Computed values

1. BaSrAg<sub>2</sub>P<sub>2</sub> [P-3m1]: r²SCAN lowest optical phonon at the zone centre (negative if imaginary) 75.38 cm⁻¹
2. 3R-InSe, [1-100], [0001] shear strain component = +1.5%: rVV10 lowest optical phonon at the zone centre (negative if imaginary) 37.12 cm⁻¹